Calculated properties

We ran r2SCAN ΔSCF on r2SCAN+rVV10 geometries on a Ti atom (in C6H18N3Ti; bonded to 3 N, and to O of the surface) of the adsorbed product of the step O-H* + Ti(NMe2)4 → O-Ti(NMe2)3* + HNMe2 on Si0.5Ge0.5(100) with Si–OH and Ge–H on every dimer, alternating sides along the dimer row (surface coverage 0.82 nm⁻²) (remark: not checked against measurements; one random arrangement of the alloy; the product may have lower forms; less sure, as electrons probably drifted into a level that the hole pulls down; less sure for a transition metal in a compound) and found that its core-level Ti 2p3/2 binding-energy shift (relative to Ti bonded to 4 N in gaseous Ti(NMe2)4) is -0.45 eV and its final-state (screening) part of the Ti 2p3/2 shift (relative to Ti bonded to 4 N in gaseous Ti(NMe2)4) is -1.10 eV.
We ran r²SCAN on diffusion of the pair of substitutional Cl and a vacancy on Al sites along the Σ5 (310)[001] symmetric tilt grain boundary in CsCl-type IrAl (remark: not checked against measurements) and found that its energy of the defect at the boundary minus that of the same defect in bulk IrAl is -2.31 eV.
We ran r²SCAN on the point defect Er_Mg in ordered Mg0.25Zn0.75Se (P-43m) (ordered alloy) and found that its Bader charge on Er for defect charge state q = +1 is 1.88 e.
We ran GGA-PBEsol on the band of the O-H stretch of weakly hydrogen-bonded OH bonded to Hf and Si (one mode per cell) at the reacting site after the step Hf-O-H* + TiCl4 → Hf-O-TiCl3* + HCl (earlier: HfCl4 binds at O-H and loses Cl as HCl, then H2O replaces the grafted group's Cl with OH, releasing HCl (three times)) on hydroxylated (101) face of α-cristobalite SiO2 with 4.9 OH nm⁻² present as single silanols (cell area 1.6 nm²) (remark: such values missed their lab check in r2SCAN+rVV10; the product may have lower forms) and found that its harmonic frequency ω is 3401 cm^-1.
We ran LAK on r2SCAN geometries on an O atom (bonded to 3 In and 1 Ga; 3.29 Å from the defect) at interstitial H (charge +1; as a hydroxyl; nearest metals Ga at 2.6 Å, In at 2.6 Å, In at 2.8 Å, In at 3.0 Å and In at 3.3 Å) in amorphous In-Ga-Zn oxide (In:Ga:Zn = 4:1:1) (remark: such values missed their lab check; a learned potential made the glass; the structure isn't a minimum in HSE06; includes a lasting rearrangement of the glass) and found that its ¹⁷O quadrupole coupling C_Q (eQV_zz/h) is -2.37 MHz.
When wurtzite CdS, space group P6₃mc (No. 186), doped with Br at 1.39% of the S sites (2.8×10^20 cm^-3) (neutral dopant repeated periodically, cell clamped at the dopant-free r2SCAN+rVV10 lattice, SO coupling ignored) is calculated with LAK on r2SCAN geometries (remark: not checked against measurements), the Fermi level relative to the conduction band minimum of the undoped host at the same electron concentration with a jellium background is 0.625 eV.
When the point defect N_i in ordered Hf0.5Zr0.5O2 (Pc) (spin magnetic moments of 0 and 1 μB in charge states +3 and +2, respectively, metastable in charge state +3) is calculated with HISS (remark: the host also self-traps holes; such barriers missed their lab check, and real ones can be far lower), the classical hole-capture energy barrier from the crossing of the configuration-coordinate curves, initial charge +2 is 0.00 eV and the Marcus barrier height for hole trapping at the defect with charge +2 is 0.00 eV.
When the gas-phase abstraction Sc(Me-amd)3 + H → Sc(CH3NC(CH2)NCH3)(Me-amd)2 + H2 (Me-amd: N,N'-dimethylacetamidinate) is calculated with ωB97M-V//ωB97X-D3(BJ), the Eckart tunnelling correction κ for the highest-energy TS at 100 °C is 4.6, the Eckart tunnelling correction κ for the highest-energy TS at 200 °C is 2.5, the Eckart tunnelling correction κ for the highest-energy TS at 300 °C is 1.9 and the Eckart tunnelling correction κ for the highest-energy TS at 400 °C is 1.6.
When a H_i-Al_La pair in hexagonal lanthanum(III) oxide (P-3m1) (charge 0, spin 1/2, about C1 symmetry, nucleus: La with 7 O at 2.41 to 2.99 Å, 3.8 Å from the atom with the most spin) is calculated with HSE (remark: this charge is never the stable one; the cell is far too small for this state; the isotropic part lacks core polarization), the eigenvalue of the ¹³⁹La hyperfine interaction tensor with the smallest absolute value is 19.9 MHz, the middle eigenvalue of the ¹³⁹La hyperfine interaction tensor (ordered by absolute value) is 20.7 MHz and the largest-magnitude principal value of the ¹³⁹La hyperfine tensor is 50.0 MHz.
When Ag single adatom on one-layer WSe2, 1.5% biaxial stretch is calculated with transition-state theory on PBEsol with r2SCAN+rVV10's prefactor (remark: the same calculation in r2SCAN+rVV10 missed its lab check on barriers), the k_hop per path along the easiest direction (T = 25 °C) is 4e+10 s⁻¹.
When a surface W atom (bonded to 10 W, and to O and C of the adsorbate; 0.1 Å above the adsorbate-free surface's top heavy atom; one of 3 alike) beside the adsorbed product of the step Ni(CO)4 → Ni(CO)3* + CO* on clean W(110) surface (surface coverage 0.88 nm⁻²) is calculated with PBEsol ΔSCF on r2SCAN+rVV10 geometries (remark: its lab check passed, but had no case like this; the product may have lower forms), the W 4f7/2 core-level binding energy relative to E_F (calibrated against one experimental peak) is 31.49 eV and the W 4f7/2 core-level shift with respect to the substrate line is 0.10 eV.
When the point defect Ta_Si in hafnon (hafnium orthosilicate) (under the most favourable growth conditions for the dopant, Δμ_Ta = -0.46 eV and Δμ_Si = -1.02 eV relative to the elemental phases) is calculated with r2SCAN with HSE06 band edges (remark: not converged with the cell's size; an unsure finite-size correction; not checked against measurements), the formation energy at the VBM for charge state -4 is 28.27 eV.
We ran binary-encounter-Bethe (BEB) theory on G0W0 levels//ωB97X-D3(BJ) on gaseous GeEtCl3 (name: trichloro(ethyl)germane) (remark: not checked against measurements) and found that its total electron impact ionisation cross-section at 100 eV is 18.1 Å², its total electron impact ionisation cross-section at 200 eV is 13.9 Å², its total electron impact ionisation cross-section at 500 eV is 7.96 Å² and its total electron impact ionisation cross-section at 1000 eV is 4.76 Å².
We ran rev-vdW-DF2 on the band of the free N-H stretch of hydrogen-bonded NH2 bonded to Ga (one mode per cell) at the reacting site after the step N-H* + HfCl4 → N-HfCl3* + HCl on GaN(10-10) slab with a single H adsorbed on every top-layer N and a single NH2 on every top-layer Ga (cell area 1.0 nm²) (remark: the product may have lower forms) and found that its mean bond distance of the stretching bonds is 1.025 angstrom.
We ran GGA-PBEsol on the band of the O-H stretch of OH bonded to Al and Zn (one mode per cell) at the reacting site after the step O-AlCl2* + H2O → O-AlCl(OH)* + HCl (earlier: AlCl3 monomer binds at O-H and loses Cl as HCl) on amorphous InGaZnO4 with 6.9 OH/nm² (cell area 1.2 nm²) (remark: not checked against measurements; one small patch, and a learned potential made the glass; the product may have lower forms) and found that its absolute IR intensity A per cell (E-field perpendicular to the surface) is 0.6 km/mol.
We ran LAK on r2SCAN geometries on an In atom (bonded to 5 O; 2.95 Å from the defect) at interstitial H (charge +1; as a hydroxyl; nearest metals Ga at 2.2 Å, Ga at 2.5 Å, In at 2.7 Å, In at 2.8 Å and Ga at 2.8 Å) in amorphous In-Ga oxide (In:Ga = 2:1) (remark: such values missed their lab check, which had only other elements; a learned potential made the glass) and found that its ¹¹⁵In quadrupolar coupling constant C_Q is -130 MHz.
We ran r2SCAN+rVV10//rev-vdW-DF2 on Al(CH3)3(ads) → Al(CH3)2(ads) + CH3(ads) on Rh(111) at an acac precoverage of 1.9 nm⁻² (1.57 nm² cell, acac: acetylacetonate) (remark: the same calculation in rev-vdW-DF2 missed its lab check on clean surfaces' barriers; an adsorbed state may be short-lived; the slab's lower magnetic state isn't used) and found that its forward barrier E_a,fwd, referenced to the adsorbed reactant is 0.13 eV.
When an O atom (bonded to 2 Ga and 1 Zn; 3.13 Å from the defect) at an O vacancy (charge 0; the missing O was bonded to 1 Ga and 2 Zn; nearest metals Zn at 1.5 Å, Ga at 1.7 Å, Zn at 1.9 Å, Ga at 3.2 Å and In at 3.6 Å) in amorphous In-Ga-Zn-O (In:Ga:Zn = 1:4:1) is calculated with r²SCAN (remark: not checked against measurements; a learned potential made the glass; includes a lasting rearrangement of the glass; with the core hole its sign may differ), the initial-state oxygen 1s core-electron binding energy minus its mean value in the film without defects is -0.16 eV and the initial-state oxygen 1s core-electron binding energy minus that of the same atom without the defect is 0.05 eV.
When the antipolar Pbca phase of HfO2 with Gd substituted on 6.25% of the cation sites and 1.56% of the O sites vacant for charge compensation (on a (001) polar-phase template at -1% epitaxial strain, in its own energetically favored orientation, one Hf30Gd2O63 quasirandom configuration) is calculated with r2SCAN+rVV10, the mean Bader net atomic charge on gadolinium is 2.21 e, the mean Bader net atomic charge on hafnium is 2.72 e and the mean Bader net atomic charge on oxygen is -1.37 e.
When an O atom (in C4H11O3Si; bonded to C and Si, and to Hf of the surface; one of 2 alike) of the adsorbed product of the step O-Si(OEt)3* + H2O → O-Si(OH)(OEt)2* + EtOH (earlier: Si(OEt)4 binds at O-H and loses OEt as EtOH) on hydroxylated monoclinic HfO2(-111), with 2.3 terminal OH and 2.3 bridging OH per nm² (coverage 0.76 per nm²) is calculated with r2SCAN+rVV10 (remark: the product may have lower forms), the bonded O–C distance is 1.45 angstrom, the bonded O–Si distance is 1.72 angstrom, the interatomic distance of the O-Hf bond (adsorbate to substrate) is 2.25 angstrom and the height above the topmost non-hydrogen atom of the adsorbate-free surface is 0.3 angstrom.
When the reaction Cu(acac)2* → Cu(acac)* + acac* on Al-terminated θ-CuAl2(001) precovered with 3.8 CH3 per nm² (1.83 nm² cell, acac: acetylacetonate) is calculated with RPBE//rev-vdW-DF2 (remark: the surface itself rearranges; an adsorbed state may be short-lived; it may split as it lands; the search may have missed a lower arrangement of the layer), the forward barrier E_a,fwd, referenced to the adsorbed reactant is 0.33 eV.
When the band of the antisymmetric Mo-O stretch of O bonded to C and three Mo (one mode per cell) at the reacting site before the step OMe* → H2C=O* + H* (earlier: OMe is adsorbed alone) on bare Mo(110) (1.1 nm² cell) is calculated with rev-vdW-DF2 (remark: such values missed their lab check in r2SCAN+rVV10), the harmonic frequency ω is 319 cm^-1.
We ran G0W0@ωB97X-D3(BJ)//ωB97X-D3(BJ) on gaseous CuO (name: copper monoxide) (remark: not checked against measurements) and found that its electron binding energy of occupied level 7, numbered downward from the highest with degenerate levels taken together is 11.4 eV, its electron binding energy of occupied level 8, numbered downward from the highest with degenerate levels taken together is 11.9 eV, its electron binding energy of occupied level 9, numbered downward from the highest with degenerate levels taken together is 11.9 eV, its electron binding energy of occupied level 10, numbered downward from the highest with degenerate levels taken together is 12.2 eV, its electron binding energy of occupied level 11, numbered downward from the highest with degenerate levels taken together is 12.6 eV and its electron binding energy of occupied level 12, numbered downward from the highest with degenerate levels taken together is 13.1 eV.
When zinc interstitial migration in AlTi2N (P63/mmc) is calculated with r²SCAN, the QTAIM charge of Zn in the ground-state configuration is -2.39 e, the magnetic moment of Zn in the lowest-energy state is 0 μB, the relaxation volume in the lowest-energy state is 10.3 Å3, the nearest zinc-aluminum separation in the lowest-energy state is 2.24 angstrom and the nearest zinc-titanium separation in the lowest-energy state is 2.77 angstrom.